Calculated properties

r²SCAN+D3 predicts that La$_{3}$SbO$_{4}$Cl$_{4}$ (P4mm) has a net magnetic moment of 0.0 μB per atom. DFT (PBE) predicts that beta-silicon nitride has a net magnetic moment of 0.0 μB per atom. DFT (PBE) predicts that RbSrSb (rubidium strontium antimonide) (P4/nmm) has a net magnetic moment of 0.0 μB per atom. r2SCAN meta-GGA predicts that Fe(OH)$_{2}$F (Cc) has a net magnetic moment of 0.0 μB per atom. HSEsol gives Li$_{2}$CdAl$_{2}$Te$_{5}$ (lithium cadmium aluminum telluride) (P1) a net magnetic moment of 0.0 μB per atom. r²SCAN+rVV10 predicts that AgAlS2 (R-3m) has a net magnetic moment of 0.0 μB per atom. r2SCAN meta-GGA predicts that intermetallic CaNi$_{3}$Cu$_{2}$ (P6/mmm) (remark: the magnetic order is undecided) has a net magnetic moment of 0.1 μB per atom. r2SCAN meta-GGA predicts that LaGdAgSbTe$_{2}$ (Cmcm) has a net magnetic moment of 0.0 μB per atom.